DFT results

Ge2HfSiN4O2 (space group P1, triclinic)
functional: PBEsol
mean distance from Hf to its 4 nearest neighbours: 2.005 Å

AgCuIn2S4 (100) surface (space group I-4, tetragonal), 8.4 Å film
functional: HSE06
calculated band gap: 1.6 eV

K4AgAuBi2 (space group C2/m)
functional: MACE-MPA-0 (machine-learned potential)
shear modulus (Hill average): 8.40 GPa
Young's modulus (Hill average): 21.80 GPa
highest zone-centre vibration of the computed cell: 158.8 cm⁻¹
energy of mixing from K2AgBi and K2AuBi in the Cmcm structure: 1.767 meV/atom
Poisson's ratio (Hill average): 0.298
longitudinal speed of sound in a polycrystal: 2.412 km/s

In5GaAl2P6Sb2 (space group Fmm2, orthorhombic)
functional: LDA
remark: doubtful: the gap is so narrow that the bands may be inverted
mean electron mass: 0.04 m_e

GaB5Sb3As3 (space group Cm, monoclinic)
functional: r2SCAN
volume: 17 Å³/atom

Pt4S3Se5 (space group P3m1), Sb substituting for Pt (site 4 of 4), 1 in 12
functional: r²SCAN+rVV10
density of states within about 0.4 eV of the Fermi level: 0.190 states/eV per atom

ScNbSi2 (space group Pmc21), neutral Si vacancy (next to 3 Nb, 4 Sc and 2 Si), 32-atom cell, from the pure elements
functional: PBE
defect formation energy: 2.5 eV

SnSb2Te4 (space group R-3m, rhombohedral), neutral Sn vacancy (VSn), 28-atom cell, from the pure elements
functional: MACE-MPA-0 (machine-learned potential)
remark: doubtful: it includes the strain energy of another functional's geometry
defect formation energy: 0.6 eV

CaMg9FeCo (space group P-6m2)
functional: revPBE
net moment: 0.3 μB/atom

W2Mo2S7Te (space group Cm, monoclinic), neutral S vacancy (VS) (site 2 of 7), 24-atom cell, from the pure elements
functional: rVV10
defect formation energy: 3.3 eV

SrCaO2 (11-20) surface (space group P-6m2, hexagonal), 3.4 Å film
functional: PBEsol
ionization energy: 1.8 eV

HfTe5, nanosheet
functional: PBE
remark: doubtful: the k-points may have missed a band edge, or a crossing of bands
electron affinity: 4.3 eV